Computed values

Cu4Mn13Al11Te32 in P-4 by r2SCAN+rVV10 -> energy of formation -0.5 eV per atom
In4Ge4O13F in F-43m by r2SCAN+rVV10 -> energy of formation -1.8 eV per atom
lead vanadium oxide PbVO$_{3}$ in P2$_{1}$/m by r2SCAN+U -> shear modulus 36 GPa, Young's modulus 88 GPa
Na2S3 in C2/c, gap: HSE06, wavelength: 589, thickness: 500 by r2SCAN+rVV10 with independent particles and HSE06's gap, at 589 nm -> refractive index at 589 nm, if that lies below the direct gap 2.19, birefringence at 589 nm, if that lies below the direct gap 0.680
Sn$_{3}$SeS$_{2}$ in Pnma, temperature: 900, bands: hse06, carriers: electrons, doping: 19 by strained cells' levels (r2SCAN, without spin-orbit coupling) -> electrons' deformation potential 1.6 eV
V2GeSi3 in P4mm by r2SCAN -> volume 13 Å³ per atom
erbium hafnium sulfide Er$_{2}$HfS$_{5}$ in Pbam by HSE06 (remark: 4f levels left out) -> theoretical least direct gap 1.10 eV
Cs3RbSnO4 in P21/c by HSE06 -> theoretical least direct gap 3.93 eV, theoretical band gap with spin-orbit coupling 3.93 eV
intermetallic Sc$_{2}$Mg$_{3}$Ga$_{6}$Al$_{9}$ in R$\bar{3}$m by r2SCAN -> density 4.00 g/cm³, energy above competing phases 68 meV/atom, cohesive energy 3.32 eV/atom, states at Fermi level 0.34 per eV per atom
titanium tantalum boride TiTaB$_{2}$ in Pmc2$_{1}$, (010) face by PBEsol -> surface energy 3.6 J/m²
TaAsO5 in P-1, temperature: 300, mass of: As, mass: 121.8 by Boltzmann equation in PET-MAD, on a structure that the potential relaxed and DFT didn't, with As's mass set to 121.8 -> share of the lattice thermal conductivity that is tunnelling between modes at 300 K by the Boltzmann equation in a learned potential, with one element's mass changed 2.00 %, share of the heat-carrying phonons' scattering that is by four-phonon collisions at 300 K by the Boltzmann equation in a learned potential, with one element's mass changed 3.0 %, free path beyond which half of the heat is carried at 300 K by the Boltzmann equation in a learned potential, with one element's mass changed 55.4 nm, lattice thermal conductivity along a at 300 K by the Boltzmann equation in a learned potential, with one element's mass changed 11.58 W/(m K), lattice thermal conductivity along b at 300 K by the Boltzmann equation in a learned potential, with one element's mass changed 12.86 W/(m K), lattice thermal conductivity along c at 300 K by the Boltzmann equation in a learned potential, with one element's mass changed 18.93 W/(m K)
Zr3GeO8 in I-42m by HSE06 -> theoretical band gap 5.8 eV